amorphous InGaZnO4, O atom (bonded to 2 Ga and 2 Zn; to 1 Ga and 3 Zn without the defect; 3.64 Å from the defect) at interstitial H (charge -1; as a hydroxyl; nearest metals Zn at 2.4 Å, Ga at 2.5 Å, Ga at 2.5 Å, In at 2.7 Å and Zn at 3.2 Å)
functional: r2SCAN
remark: not checked against measurements; a learned potential made the glass; metals trap two of the electrons, and in HSE06 such forms are almost never as stable as charge +1; includes a lasting rearrangement of the glass; without the cell's charged background, about 0.2 eV higher per unit of positive charge; with the core hole its sign may differ
initial-state O 1s binding-energy shift (relative to its element's mean in the defect-free film): 0.35 eV
initial-state O 1s binding-energy shift (relative to the same atom without the defect): -0.11 eV